## HfNbGa2 (Amm2)
DFT-r2SCAN results
DOS at the Fermi level (SOC included): 0.49 per eV per atom

## orthorhombic La4In3Sn (Pmm2, No. 25)
DFT-r2SCAN results
DOS at the Fermi level (SOC included): 0.63 per eV per atom

## orthorhombic Sr2RhPtIn4 (Amm2, No. 38)
DFT-r2SCAN results
DOS at the Fermi level (SOC included): 0.42 per eV per atom

## Sc4Pt2Cu3 (P-3m1)
DFT-r2SCAN results
DOS at the Fermi level (SOC included): 0.61 per eV per atom
SOC-corrected cohesive energy: 4.90 eV/atom